alpha-WO3 in No. 129, +3% uniaxial deformation along [110]
functional: PET-MAD-S 1.6 (machine-learned potential)
min. optical phonon freq. at Γ (imag. as negative): -289.6 cm^-1

Au3Li in Pm-3m
functional: PET-OMat-S (machine-learned potential)
min. optical phonon freq. at Γ (imag. as negative): 80.98 cm^-1

indium gallium aluminum arsenide In3Ga2AlAs6 in No. 156
functional: PBEsol
min. optical phonon freq. at Γ (imag. as negative): 29.34 cm^-1

MoTe2, sheet, +4.8% uniaxial strain along a shortest lattice vector
functional: MACE-MPA-0 (machine-learned potential)
min. optical phonon freq. at Γ (imag. as negative): 107.6 cm^-1